{"formula": "amorphous InGaZnO4 of low density (4.75 g/cm³)", "case": "Ga atom (bonded to 4 O at 1.82 to 1.86 Å), defect-free, quenched sample 8", "xc": "HSE06 on r2SCAN geometries", "remark": "such values missed their lab check; a learned potential made the glass", "quadrupole coupling C_Q of ⁷¹Ga [MHz]": -9.0}